Computed values

When the MgGeO3 (110)/AgAlS2 (101) interface is calculated with r2SCAN+rVV10 with HSE06 band edges, the valence-band edge of MgGeO3 above that of AgAlS2 is -2.91 eV and the conduction-band edge of MgGeO3 above that of AgAlS2 is -1.51 eV. When the In2Si2O7 (010)/HgCdTe2 (100) [zincblende (110)] interface is calculated with r2SCAN+rVV10 with HSE06 band edges, the valence-band edge of In2Si2O7 above that of HgCdTe2 is -2.94 eV and the conduction-band edge of In2Si2O7 above that of HgCdTe2 is 1.41 eV. We ran r2SCAN+rVV10 with HSE06 band edges on the CaCd2P2 (0001)/rhombohedral MoS2 (0001) interface and found that its valence-band edge of CaCd2P2 above that of MoS2 is 0.91 eV and its conduction-band edge of CaCd2P2 above that of MoS2 is 1.11 eV. We ran HSE06 on the GaSb (110)/AgAlTe2 (110) interface, fit 3 (remark: this method missed its lab check) and found that its valence-band edge of GaSb above that of AgAlTe2 is 0.80 eV and its conduction-band edge of GaSb above that of AgAlTe2 is -0.51 eV. We ran r2SCAN+rVV10 with HSE06 band edges on P4/nmm SrTiN2(001) on F-43m ZnS(100) and found that its valence-band edge of SrTiN2 above that of ZnS is 0.96 eV and its conduction-band edge of SrTiN2 above that of ZnS is -0.52 eV. We ran r2SCAN+rVV10 with HSE06 band edges on the Ba5Nb4O15 (0001)/LaBO3 (011) interface and found that its valence-band edge of Ba5Nb4O15 above that of LaBO3 is -0.46 eV and its conduction-band edge of Ba5Nb4O15 above that of LaBO3 is -3.09 eV. When Pca21 CoAsS(010) on Pa-3 PtP2(100) is calculated with r2SCAN+rVV10 with HSE06 band edges, the valence-band edge of CoAsS above that of PtP2 is -0.27 eV and the conduction-band edge of CoAsS above that of PtP2 is -0.24 eV. When the Ba3MgNb2O9 (11-20)/TmN (100) interface is calculated with r2SCAN+rVV10 with HSE06 band edges (remark: 4f levels left out), the valence-band edge of Ba3MgNb2O9 above that of TmN is -3.42 eV and the conduction-band edge of Ba3MgNb2O9 above that of TmN is -0.10 eV.